Mg-doped AlSb (F-43m, 5.4×10²⁰ cm⁻³, 3.12% of Al sites substituted), neutral dopants in a periodic supercell, lattice constants fixed at the undoped r2SCAN+rVV10 values, without SOC; TASK on r2SCAN geometries (remark: the same calculation in HSE06 missed its lab check); computed shift in band-gap energy when the undoped host is given as many holes, balanced by a uniform negative background charge 0.019 eV; optical mass of the pristine host at the same hole density with compensating jellium 0.410 m_0; unscreened Drude plasma frequency of the pure host with equivalent jellium-compensated hole doping 1.34 eV
ferroelectric orthorhombic HfO2, C-La pair (CO–LaHf), charge 0, spin 1/2, on the O site with 4 Hf at a mean 2.18 Å, about C1 symmetry, nucleus: C with 1 O at 1.41 Å, 3 Hf at 2.14 to 2.57 Å and 1 La at 2.58 Å, part of the defect and with the most spin; hybrid DFT (HSE06) (remark: the electron may be partly the host's own); smallest-magnitude principal component of the carbon-13 HFC tensor -15.9 MHz; ¹³C hyperfine principal value A_2 (intermediate in magnitude) -20.5 MHz; largest-magnitude principal value of the ¹³C hyperfine tensor 151 MHz; core-polarization contribution to the ¹³C isotropic hyperfine coupling constant -64.0 MHz
one Cl atom on freestanding graphene with a di-vacancy, at its landing site; r2SCAN+rVV10 (remark: the spin state depends on the k-mesh); total spin moment M_s 0.00 μ_B
gaseous HNEtMe, name: ethylmethylamine; binary-encounter-Bethe (BEB) theory on G0W0 levels//ωB97X-D3(BJ) (remark: not checked against measurements); total cross section for ionization by electron impact at 70 eV 11.7 Å²; total cross section for ionization by electron impact at 100 eV 11.4 Å²; total cross section for ionization by electron impact at 200 eV 9.05 Å²; total cross section for ionization by electron impact at 500 eV 5.29 Å²; total cross section for ionization by electron impact at 1000 eV 3.20 Å²
Ru (P63/mmc), randomly placed Re atoms on Ru sites, 25.0 per 100 lattice sites; r2SCAN on PBEsol geometries; rough proportion of the projected density of states (PDOS) at the Fermi energy due to ruthenium 79 %; rough proportion of the projected density of states (PDOS) at the Fermi energy due to rhenium 21 %
GaN, Cd-Zn pair (CdGa–ZnGa), charge 0, spin 1, about C1 symmetry, nucleus: N with 3 Ga at 1.94 to 1.95 Å and 1 Cd at 2.23 Å, 3.57 Å from the atom with the most spin; hybrid DFT (HSE06); ¹⁴N A-tensor eigenvalue of smallest magnitude -2.56 MHz; intermediate-magnitude principal value of the ¹⁴N hyperfine tensor -3.44 MHz; ¹⁴N HFC tensor principal value of greatest magnitude 32.4 MHz; core contribution to A_iso(¹⁴N) -12.5 MHz
α-cristobalite SiO2(101) with 4.9 single silanols per nm², etch step (*CH2)SiF3 + H2O(g) → *CH3 + SiF3(OH)(g) (H2O breaking the last Si-C back bond), 1.63 nm² cell; r2SCAN+rVV10; ΔE_ZPE, adsorbed reactant to TS -0.10 eV; change in zero-point energy from the separated reactants to the transition state -0.01 eV; vibrational zero-point correction to ΔE_ads of the unreacted molecule 0.09 eV; vibrational zero-point energy of the separated products relative to that of the separated reactants 0.04 eV
reactant complex of the gas-phase abstraction Ru(acac)2(CO)2 + OH → Ru(CH3C(O)CHC(CH2)O)(acac)(CO)2 + H2O, doublet; acac: acetylacetonate; ωB97X-D3(BJ); S − ΣS(free reactants) at 298 K, 1 bar -131.1 J/(mol K); C–O distance for the extra bond between the two reactants 2.34 Å; Mayer bond order (MBO) of the additional C–O bond linking the reactants 0.22; Σq_Hirshfeld (atoms of reactant 1) 0.16 e; net spin population on the first reactant fragment 0.22
one Y interstitial in carbon-doped oxide (SiCOH) with a methyl-to-Si ratio of 1/3, +1 charge state, average over supercells; DFT (r2SCAN) (remark: the glass is a bond-switching model; a saddle is unconfirmed); Bader charge of yttrium (Y) at the saddle point of the diffusion hop 1.71 e; net spin moment at the migration saddle point 0.0 μ_B; d_NN(Y) at the migration transition state 1.99 Å; glass strain energy at the top of the migration barrier 7.17 eV
MoP (P-6m2), Sn migration by the vacancy mechanism, on Mo's site, paired with a vacancy of Mo; PBEsol on r2SCAN geometries (remark: not checked against measurements; a structure wasn't relaxed in its final electronic state; an upper bound; activation energies built on it missed their lab check); migration energy in the (001) plane 3.86 eV; upper bound on the 3D migration barrier 4.37 eV; E_saddle,max (solute hops) − E_min (solute–vacancy pair) 0.73 eV
a-InGaO (In:Ga = 1:1), O atom (neighbours Ga at 1.83 Å (which has 5 O), Ga at 1.88 Å (5 O), Ga at 1.99 Å (6 O); 2.65 Å from the defect) at interstitial H (charge -1; as H on metal; nearest metals Ga at 1.5 Å, In at 2.3 Å, Ga at 3.2 Å, In at 3.3 Å and Ga at 3.3 Å); LAK on r2SCAN geometries (remark: such values missed their lab check; a learned potential made the glass; usually not the lowest form at this charge); ¹⁷O quadrupolar coupling constant C_Q 4.13 MHz; electric field gradient asymmetry parameter 0.70
gaseous W(CO)4(NMe3), name: tetracarbonyl(trimethylamine)tungsten; ωB97M-V//ωB97X-D3(BJ) (remark: not checked against measurements); ionisation energy (vertical) 7.12 eV; vertical first electron affinity 0.78 eV; EA_adiab 1.14 eV; vertical electron detachment energy of the anion 1.57 eV
N vacancy near the interface of Si3N4 on polar Al0.25Ga0.75N surfaces, 5.9-Å depth in Al0.25Ga0.75N relative to interface 2, (000-1) (N-polar) Al0.25Ga0.75N face adjoining Si3N4, bonded to 2 Al plus 2 Ga atoms; HISS (remark: one site in one model; shallow levels aren't counted); energetically favoured charge state with E_F at the top of the Al0.25Ga0.75N valence band 1 e; equilibrium charge state with E_F at the conduction band edge of Al0.25Ga0.75N -1 e
the third transition state in the aqueous cleavage of the Si-O bond of Si-OH at a corner of the cube Si8O12, whose other corners bear H (a cluster model of SiO2) by H3PO4, 3 further explicit waters, etchant at 1 mol/L, associative path; at this point: Si-O breaks; B3LYP-D4/C-PCM; d(Si–O) for the bond to the leaving group 2.350 Å; abs(ν_imag) 118 cm^-1
amorphous Ga2O3, O atom (bonded to 3 Ga at 1.85 to 1.99 Å), defect-free, quenched sample 7; DFT (r2SCAN) (remark: such values missed their lab check; a learned potential made the glass); ¹⁷O quadrupolar coupling constant C_Q 5.06 MHz; electric field gradient asymmetry parameter 0.41
a-InZnO (In:Zn = 2:1), O atom (bonded to 4 In; 3.50 Å from the defect) at interstitial H (charge -1; as a hydroxyl; nearest metals In at 2.4 Å, In at 2.5 Å, Zn at 2.6 Å, In at 2.7 Å and In at 2.8 Å); HSE06 on r2SCAN geometries (remark: such values missed their lab check; a learned potential made the glass; it may ionize in a larger cell; metals trap two of the electrons, and in HSE06 such forms are almost never as stable as charge +1; includes a lasting rearrangement of the glass); ¹⁷O quadrupolar coupling constant C_Q 3.21 MHz
AlN, C-Ca pair (CN–CaAl), charge +1, spin 1/2, about Cs symmetry, nucleus: Al with 4 N at 1.86 to 1.94 Å, 1.94 Å from the atom with the most spin; r2SCAN on HSE06 geometries (remark: this charge is never the stable one); ²⁷Al nuclear quadrupole coupling constant (NQCC) 8.58 MHz; spin density integrated over the atom's Voronoi cell -0.003 electrons
the aqueous cleavage of the Al-P bond of AlCl2(H2O)-PH2 (a cluster model of AlP) by H3PO4, 3 further explicit waters, etchant at 1 mol/L, a path on which the metal first binds the new group; ωB97M-V/SMD//B3LYP-D4 (remark: this method missed its lab check; the vibrations don't confirm a saddle; the metal has fewer neighbors than in many solids, so may react far more easily than its film; the metal may hold too few waters; ωB97M-V's barriers on metals are below measured ones); gas-phase electronic energy component of the Gibbs free energy of activation at 25 °C 1.0 kJ/mol; ΔΔG‡_solv (continuum model, 25 °C) 39.7 kJ/mol; ZPE correction to the activation free energy at 25 °C 0.9 kJ/mol; thermal enthalpy part of the Gibbs energy barrier at 25 °C -2.2 kJ/mol; entropic component of the activation free energy (−TΔS, 25 °C) 4.5 kJ/mol
amorphous Co35Ta65, melt-quenched, begun with parallel moments, atoms at rest, two spin channels in parallel; LDA + Kubo-Greenwood on PBEsol geometries (remark: the same calculation in PBEsol missed its lab check on glasses; spin mixing could raise it; a learned potential made the glass); ρ_res 130 μΩ cm
OH adsorbed on Si-terminated IrSi(011) (axes b < a < c) precovered with 5.1 OH per nm², supercell area of 1.57 nm²; rev-vdW-DF2 (remark: the layer rearranges into a higher form than its reference, and a lower one may exist); net Bader charge of the adsorbate -0.80 e; work function change upon adsorption, ΔΦ -0.02 eV; highest adsorbate normal-mode frequency (harmonic approximation) 3426 cm^-1
a-InGaO (In:Ga = 2:1), O atom (bonded to 3 In and 1 Ga at 1.98 to 2.27 Å), quenched structure 8, no defects; DFT (r2SCAN) (remark: such values missed their lab check; a learned potential made the glass); ¹⁷O quadrupolar coupling constant C_Q 2.89 MHz; electric field gradient asymmetry parameter 0.61
gaseous Zr(vinyl)(NMe2)3, name: tris(dimethylamido)(vinyl)zirconium; binary-encounter-Bethe (BEB) theory on Hartree-Fock orbitals with an ωB97M-V threshold (remark: not checked against measurements); total cross section for ionization by electron impact at 50 eV 31.1 Å²; total cross section for ionization by electron impact at 70 eV 32.9 Å²; total cross section for ionization by electron impact at 100 eV 32.1 Å²; total cross section for ionization by electron impact at 200 eV 25.5 Å²; total cross section for ionization by electron impact at 500 eV 15.0 Å²; total cross section for ionization by electron impact at 1000 eV 9.07 Å²
In2O3 in the amorphous state, O atom (bonded to 4 In at 2.13 to 2.20 Å), quenched structure 7, no defects; HSE06 on r2SCAN geometries (remark: such values missed their lab check; a learned potential made the glass); ¹⁷O quadrupolar coupling constant C_Q -1.18 MHz
amorphous In-Ga-Zn oxide (In:Ga:Zn = 2:3:1), O atom (bonded to 2 In, 1 Ga and 1 Zn at 1.89 to 2.27 Å), defect-free, quenched sample 6; HSE06 on r2SCAN geometries (remark: such values missed their lab check; a learned potential made the glass); ¹⁷O quadrupolar coupling constant C_Q -3.25 MHz
amorphous In-Ga-Zn oxide (In:Ga:Zn = 4:1:1), O atom (bonded to 2 In and 2 Zn; 2.76 Å from the defect) at interstitial H (charge -1; as H on metal; nearest metals In at 1.8 Å, In at 2.1 Å, Zn at 3.0 Å, In at 3.1 Å and In at 3.4 Å); DFT (r2SCAN) (remark: not checked against measurements; a learned potential made the glass; usually not the lowest form at this charge; without the cell's charged background, about 0.2 eV higher per unit of positive charge; with the core hole its sign may differ); initial-state chemical shift of the O 1s binding energy from its mean in the defect-free film -0.14 eV; change in the atom's initial-state O 1s binding energy on introducing the defect -0.41 eV
β-Si3N4(0001) with 6.0 NH2 and 6.0 NH per nm², etch step (*N)SiF3 + FNO(g) → *N(NO) + SiF4(g) (FNO breaking the last Si-N back bond; once the site has reacted with 2 HF), 1.50 nm² cell; transition-state theory on r2SCAN+rVV10 (remark: this method missed its lab check on barriers; a lower path may exist); log₁₀ of the barrier-crossing rate (s⁻¹ per free site) from the gas phase at 25 °C and 1 Torr 1.9; log₁₀ of the barrier-crossing rate (s⁻¹ per free site) from the gas phase at 250 °C and 1 Torr 1.3; log₁₀ of the barrier-crossing rate (s⁻¹ per free site) from the gas phase at 600 °C and 1 Torr 1.2; log10(k/s⁻¹) for barrier crossing from the adsorbed state at 25 °C 3.7; log10(k/s⁻¹) for barrier crossing from the adsorbed state at 250 °C 7.0; log10(k/s⁻¹) for barrier crossing from the adsorbed state at 600 °C 8.8
(20-21)-oriented Co surface (P6_3/mmc), non-reconstructed, misoriented from (10-11), terraces capped by a narrowly spaced plane pair, second most energetically favorable edge termination at the PBEsol level, its lowest-coordination site being Co with 6 nearest neighbors; LDA on rescaled PBEsol geometries (remark: not checked against measurements); surface energy γ 3.46 J m⁻²; vs lab value: Co (Fm-3m): mean surface energy 2.282 J/m² (high temperature, near melting point)
reaction Sc(Me-amd)Cp2* → ScCp2* + Me-amd* on Sc/Si-terminated ScSi(010) (axes c < a < b), Me-amd: N,N'-dimethylacetamidinate; r2SCAN+rVV10//rev-vdW-DF2 (remark: the same calculation in rev-vdW-DF2 missed its lab check); transition-state level on the energy profile, with the gas-phase reactant as zero -1.84 eV
CH3* on CH2CHCH2-precovered Ni-terminated δ-Ni2Si(100) (cell axes ordered b < a < c, 2.9 CH2CHCH2 per nm²), supercell area of 1.05 nm²; optB88-vdW//rev-vdW-DF2 (remark: the same calculation in rev-vdW-DF2 missed its lab check on clean surfaces); adsorption energy ΔE_ads (exothermic negative) -1.97 eV; ΔE_ads relative to the clean surface (positive = weaker adsorption) 0.14 eV
Ge, In-S pair (InGe–SGe), lowest-energy structure taken separately for each charge; hybrid DFT (HSE06); Ω_rel for q = -1 with E_F at the valence-band maximum 12.3 Å³; relaxation volume at charge -1, Fermi level at the bottom of the conduction band 4.2 Å³; (dE_f/dε_∥)_min over orientations, (001) biaxial strain, tension positive, q = -1, E_F = E_VBM -92 meV/%; upper bound over defect orientations of the formation energy change per unit tensile biaxial strain in the (001) plane, charge -1, Fermi level at VBM -32 meV/%; dE_f/dε for uniaxial stress ∥ [110] (ε > 0 in tension, q = -1, E_F = E_VBM, min. over orientations) -95 meV/%; strain coefficient of the formation energy (tension positive) for uniaxial loading along [110] with free lateral relaxation, most positive over orientations, charge -1, Fermi level at E_V 4 meV/%
corundum (Al2O3), substitutional In impurity at the Al site (InAl), spin state with total moment 1 μB for defect charge -1 and 0 μB for defect charge -2; DFT (r2SCAN) (remark: one charge is never the lowest (negative U); such values missed their lab check); PL band width W(0 K) for hole capture by the -2 state 0.67 eV
MoO2(CH3)I* dissociation into MoO2I* and CH3* on Mo(111); rev-vdW-DF2 (remark: this method missed its lab check); transition-state energy relative to the adsorbed reactant 0.04 eV